DFT results

We ran PBEsol+DMFT on Ni2CuAl in P4/mmm, no. 123 and found that its largest lasting magnetic moment of any d shell in the paramagnetic regime is 0.039 μ_B, its highest instantaneous on-site magnetic moment of the d electrons is 0.960 μ_B and its quasiparticle mass renormalization is 1.224.